Within rev-vdW-DF2, Sb-doped Pd(111) (one substitutional dopant, site 4.5 Å below the surface) is found to have a height of the antimony atom over the uppermost atoms of the pristine surface of -4.47 Å, an off-site displacement of Sb of 0.04 Å, a d_min(Sb–Pd) of 2.77 Å, a net charge on antimony (Bader partitioning) of 0.80 e and a Δr_max (host atoms) of 0.06 Å. O vacancy with 2 added F atoms near the amorphous HfO₂/amorphous In₃GaZn₂O₈ interface (z = 0.1 Å into amorphous HfO₂, with z = 0 at interface 1) was studied in DFT (r2SCAN) (remark: one site in one model; one charge is only metastable; the glass itself may hold the carrier; the same calculation in HSE06 missed its lab check), where its E_t − E_v (+1/0), a-In₃GaZn₂O₈ equals -0.35 eV. Within ωB97M-V/SMD//B3LYP-D4 with no outer waters, [Pt(C₂H₈N₂)(H₂O)₂]2+ in water (square planar, singlet, ligand bound by 2 amine N; ligand, in any protonation state: ethylenediamine) is found to have a q_IAO(Pt) of 0.83 e, an intrinsic atomic orbital charge on the ethylenediamine ligand of 0.76 e, an average IAO charge per water ligand of 0.21 e and an intrinsic atomic orbital (IAO) charge of the most positive hydrogen of 0.452 e. An O atom (bonded to 3 In and 1 Ga; 3.69 Å from the defect) at interstitial H (charge +1; as a hydroxyl; nearest metals Ga at 2.5 Å, In at 2.7 Å, In at 3.0 Å, In at 3.3 Å and Zn at 3.5 Å) in In-Ga-Zn oxide (amorphous, 2:1:1 metal atomic ratio) was studied in DFT (r2SCAN) (remark: such values missed their lab check; a learned potential made the glass), where its nuclear quadrupole coupling constant C_Q of ¹⁷O equals -3.11 MHz and its asymmetry parameter of the nuclear quadrupole interaction equals 0.19. An ordered monolayer of the phosphonic acid C12H27O3P (R-PO(OH)2 → RPO3H* + H*, R = dodecyl, H* on a surface anion) on adsorbate-free monoclinic WO₃(001) surface (1-molecule cell, 1.84 molecules/nm²) was studied in BEEF-vdW on rev-vdW-DF2 geometries (remark: not checked against measurements; protons moved, so the layer isn't quite the equation's product), where its grafting energy per molecule from the vapour onto the ungrafted surface (favourable when negative) equals -2.30 eV. Within DFT (r2SCAN), Be substituting for C (Be_C) in 4H-SiC (C_k site, net magnetic moment 1 μB when the charge is -1 and 0 μB when it is -2) (remark: the same atoms are lower as another defect; such values missed their lab check) is found to have a relaxation energy in charge state -1, from the equilibrium geometry of charge state -2 of 0.40 eV, a Huang–Rhys factor S for relaxation in charge state -1 from the geometry of charge state -2 of 6.6, a ħω_eff, charge state q = -1, along the -1/-2 configuration coordinate of 53 meV, a relaxation energy in charge state -2, from the equilibrium geometry of charge state -1 of 0.38 eV, a Huang–Rhys factor S for relaxation in charge state -2 from the geometry of charge state -1 of 6.4 and a ħω_eff, charge state q = -2, along the -1/-2 configuration coordinate of 51 meV. Within scalar-relativistic LDA, an isolated pair of neutral Ti and Cs atoms (lowest electronic state found, relative to the separate atoms) (remark: not checked against measurements) is found to have an interatomic potential energy U(r) at r = 1.3 Å of 54.06 eV, an interatomic potential energy U(r) at r = 1.4 Å of 37.03 eV, an interatomic potential energy U(r) at r = 1.5 Å of 25.08 eV, an interatomic potential energy U(r) at r = 1.6 Å of 16.71 eV, an interatomic potential energy U(r) at r = 1.8 Å of 6.980 eV and an interatomic potential energy U(r) at r = 2 Å of 2.443 eV. Within LAK on r²SCAN geometries, an In atom (bonded to 4 O at 2.02 to 2.13 Å) in In-Ga-Zn oxide (amorphous, 1:3:6 metal atomic ratio) (undefected host, quenched structure no. 1) (remark: such values missed their lab check, which had only other elements; a learned potential made the glass) is found to have a nuclear quadrupole interaction constant C_Q(¹¹⁵In) of -224 MHz. One impact of a neutral 15 eV Ar atom on fluorinated (1̄11)-oriented surface of monoclinic-phase HfO₂ with fluorine at 18.3 atoms per square nanometre (incident along the normal, aimed at a point 0.1 Å from the highest Hf atom, on a line that passes 0.54 Å from F 1.8 Å above the top and 0.10 Å from Hf at the top, slab at 0 K, at the moment of the greatest force on the projectile) was studied in DFT (r2SCAN) (remark: not checked against measurements; one trajectory, not a mean), where its potential energy with respect to the substrate at rest and the projectile at infinite separation equals 5.47 eV. The reaction MoOCl4 → MoOCl3* + Cl* on bare NiSi(010), in the setting Pnma, whose b is the shortest axis (1.13 nm² cell) was studied in r²SCAN+rVV10 (remark: a structure isn't fully relaxed; the slab has a lower form), where its Mo–Cl separation at the saddle point for the bond that breaks equals 3.24 Å, its lower limit on the imaginary-mode wavenumber at the TS equals 46 cm⁻¹ and its zero-point correction to the activation energy measured from the separated reactants equals 0.03 eV. a two-atom system of uncharged As and Sb in free space (lowest-energy state found, zero impact parameter, as a function of c.m. collision energy) was studied in scalar-relativistic MP2 (remark: not checked against measurements), where its minimum approach distance at an energy of 1 eV equals 1.843 Å, its minimum approach distance at an energy of 3 eV equals 1.773 Å, its minimum approach distance at an energy of 10 eV equals 1.624 Å, its minimum approach distance at an energy of 30 eV equals 1.414 Å, its minimum approach distance at an energy of 100 eV equals 1.140 Å and its minimum approach distance at an energy of 300 eV equals 0.904 Å. Within rev-vdW-DF2//r²SCAN+rVV10, the reaction ZnBr2* → Zn vacancy + ZnBr2(g) at a top Zn atom (originally bonded to 5 F) on ZnF2(110) (1.65 nm² cell) (remark: not checked against measurements) is found to have an E_des(etch product) of 2.31 eV. In_Al point defect close to the interface of amorphous Al₂O₃ on amorphous InGaZnO₄ (a-InGaZnO₄ side, 0.2 Å from interface 1, site with 5 O nearest neighbors) was studied in hybrid DFT (HSE06) (remark: one site in one model; shallow levels aren't counted), where its energetically favored charge state with the Fermi level at the top of the valence band of amorphous InGaZnO₄ equals 2 e and its stable charge state with the Fermi level at the conduction band minimum of a-InGaZnO₄ equals 0.00 e. the gas-phase dissociative electron attachment e⁻ + Ga(NHMe)3 → Ga(NHMe)2 + NHMe⁻ was studied in r²SCAN-D4//ωB97X-D3(BJ) (remark: not checked against measurements), where its E_th (thermochemical, 0 K) equals 2.93 eV. Within DFT-LDA, w-GaN:Gd with Gd at 16.7% of cation sites (uniform switching path through layered-hexagonal, (0001) film, ε_biax = +3%, one quasirandom Ga₄₀Gd₈N₄₈ cell) (remark: not checked against measurements) is found to have a ferroelectric switching barrier of 326.2 meV per formula unit and an energy difference between the reversed and initial states at fixed dopant positions of 1.3 meV per formula unit. Within transition-state theory on optB88-vdW//r²SCAN+rVV10 (no better than guessing on published processes), the initial uptake of tetrakis(tert-butoxo)hafnium after the inhibitor 3-hexyne (100 Pa; a full layer wherever it stays) on clean copper (111) versus OH-terminated amorphous HfO₂ (6.7 OH/nm²) (precursor partial pressure 10 Pa) (remark: r2SCAN+rVV10 missed its lab check on sticking probabilities; first steps on ideal surfaces, not a film's selectivity; one patch of a glass that a learned potential made; this approach missed its lab check on selectivity; uptake on Cu(111) is rough) is found to have a log10(R_Cu(111)/R_HfO₂) for uptake at 150 °C of -0.5. Within r²SCAN with a full core hole, an O atom (of a hydroxyl; neighbours Ga at 1.90 Å (which has 4 O), Ga at 2.15 Å (5 O); H at 0.970 Å; 0.97 Å from the defect) at interstitial H (charge +1; as a hydroxyl; nearest metals Ga at 2.4 Å, Ga at 2.6 Å, Ga at 2.6 Å, Ga at 3.1 Å and Ga at 3.4 Å) in amorphous Ga2O3 (1 eV broadening, energy scale calibrated to ZnO's measured peak) (remark: such values missed their lab check; a learned potential made the glass; includes a lasting rearrangement of the glass) is found to have a X-ray absorption onset E_onset at the O K edge (0.25 Mb criterion) of 534.24 eV, a center of mass of the O K-edge XAS spectrum between 528 and 548 eV of 539.44 eV, an O K-edge XANES peak energy (peak 1 of 2) of 536.3 eV and an O K-edge absorption peak energy (2nd of 2 peaks) of 540.7 eV. La,F-codoped polar orthorhombic Hf₀.₅Zr₀.₅O₂ (Pca2₁) with La on 6.25% of cation sites and F on 3.12% of anion sites (unstressed, disorder represented by a single Hf₁₅Zr₁₅La₂O₆₂F₂ quasirandom cell) was studied in DFT (PBEsol), where its direction-averaged clamped-strain static permittivity equals 24.9, its static dielectric constant for E ∥ a (long axis), clamped cell equals 21.4, its strain-clamped static dielectric constant ε_bb equals 27.2 and its low-frequency dielectric constant along [001], the polar axis, at constant strain equals 26.3. Within DFT (r2SCAN), polar orthorhombic (Pca21) HfO₂ with Ce on 6.25% of the cation sites ((111) thin film under 0% biaxial strain, one quasirandom Hf₃₀Ce₂O₆₄ supercell) (remark: not checked against measurements) is found to have a direction-averaged clamped-strain static permittivity of 22.9, a through-thickness static dielectric constant at fixed strain of 23.1, a ⟨ε_∞⟩ of 4.86, a static dielectric constant for E ∥ a (long axis), clamped cell of 20.2, a strain-clamped static dielectric constant ε_bb of 24.9 and a low-frequency dielectric constant along [001], the polar axis, at constant strain of 23.6. the elementary step SiSiSi* + * → Si₂* + Si* on Ir(211) was studied in harmonic transition-state theory on rev-vdW-DF2 (remark: this method missed its lab check on barriers; the barrier may be too low, as DFT didn't follow the whole path), where its 300 °C reverse rate constant per site at unit coverages, log10(k/s⁻¹) equals 12.8. interstitial-type O defect near the boundary of non-crystalline HfO₂ on non-crystalline InGaZn₄O₇ (3.3 Å into the amorphous InGaZn4O7 from interface 1, bonded to 1 O + 2 Zn at charge 0, bonded to 1 Hf + 3 Zn at charge -2, Fermi level at the VBM of amorphous InGaZn4O7, against O2 molecules) was studied in HISS (remark: one site in one model; includes a wider rearrangement of the stack; the defect moves or rebonds away from this site; its depth differs with its charge; not checked against measurements), where its formation energy of the defect with charge q = -1 equals 3.17 eV. Si in place of Ti at the (011) twin boundary in C54-phase TiSi₂ (solute coverage 3.53 nm⁻², axes a < b < c) was studied in DFT (r2SCAN), where its minimum Si-Si internuclear distance equals 2.45 Å, its shortest Si–Ti interatomic distance equals 2.87 Å, its Bader charge of the Si solute equals -0.10 e and its change in grain boundary normal expansion with respect to the clean boundary equals 0.11 Å. SiH4 adsorbed on Si(100)-(2×1), with one Br on each dimer atom (coverage 0.85 per nm², intact) was studied in ωB97M-V//r²SCAN+rVV10 (remark: not checked against measurements), where its E_slab+ads − E_slab − E_ads,free equals -0.18 eV. the gas-phase dissociative electron attachment e⁻ + ZrCl(OH) → Zr(OH) + Cl⁻ was studied in ωB97M-V//ωB97X-D3(BJ) (remark: not checked against measurements; a ground state's spin is unsure), where its E_th (thermochemical, 0 K) equals 1.53 eV. C substituting for Al (C_Al) in alpha-Al₂O₃ was studied in DD-RSH-CAM (remark: an unsure finite-size correction; the host's gap may be too wide; this method missed its lab check), where its transition level (−4/−5) above E_v equals 7.94 eV and its transition level (−4/−5) below E_c equals 2.04 eV. the reaction SiClCH3* → SiCH3* + Cl* on Co/Si-terminated CoSi(100) was studied in r²SCAN+rVV10//rev-vdW-DF2 (remark: the same calculation in rev-vdW-DF2 missed its lab check; the slab's lower magnetic state isn't used), where its activation energy (E_a) relative to the adsorbed reactant state equals 0.19 eV. Within ωB97X-D3(BJ), gaseous LaMe3⁻ (doublet, anion of: trimethyllanthanum) is found to have a centre-to-ligand La–C distance of 2.552 Å and an angle C-La-C of 108 °. Within rev-vdW-DF2 + harmonic transition-state theory, oxygen diffusion from below toward the Cu(100) surface (1.7 O nm⁻², initial state: lowest-energy site 2.15–4.3 Å deep, final state: lowest-energy site ≤ 2.15 Å deep) is found to have a log₁₀(k/s⁻¹) at 200 °C of 6.8, a log₁₀(k/s⁻¹) at 300 °C of 7.9 and a log₁₀(k/s⁻¹) at 400 °C of 8.6. The reaction Ge-H* + SiH4 → Ge-SiH3* + H2 on H-capped germanium (100)-(2×1) surface, one H on each atom of the dimers (1.28 nm² supercell) was studied in ωB97M-V//r²SCAN+rVV10 (remark: r2SCAN+rVV10 missed its lab check on barriers; other bonds change too), where its activation barrier from the adsorbed state equals 2.24 eV and its saddle-point energy relative to the isolated reactants equals 1.96 eV. Within PBEsol + Boltzmann transport with a constant mean free path, LuCu2 (Imma) (r2SCAN structure, axes a < b < c) (remark: not checked against measurements) is found to have a Δρ_⊥/ρ_0 (orbital, averaged over three axes, Bλ = 100 T·nm) of 3.0 %, a Δρ_⊥/ρ_0 (orbital, averaged over three axes, Bλ = 1000 T·nm) of 64 %, a relative resistivity change from orbital motion in a longitudinal magnetic field, averaged over three axes at Bℓ = 100 T nm of 1.2 % and a relative resistivity change from orbital motion in a longitudinal magnetic field, averaged over three axes at Bℓ = 1000 T nm of 20 %. gaseous WCl2(OH) (name: dichloro(hydroxo)tungsten) was studied in CCSD(T)//ωB97X-D3(BJ) (remark: not checked against measurements), where its vertical IE equals 8.22 eV and its VEA equals 1.25 eV. Within one-shot HSE06 on r²SCAN+rVV10 orbitals and geometries, a polar o-phase (Pca21) Hf₀.₅Zr₀.₅O₂ (111) film with 5 layers of metal ions and vacuum on both sides (adsorbate-free, polar along c, Hf and Zr ordered in alternate layers) (remark: not checked against measurements; the k-mesh can miss a band edge) is found to have an ionization potential E_vac − E_VBM at the positively polarized surface of 6.05 eV, an ionization energy of the negative polar surface of 7.95 eV, an electron affinity of the positive polar surface of 2.03 eV, an electron affinity χ of the negatively poled surface of 3.93 eV and a computed band-gap energy (counting any surface states) of 4.0 eV.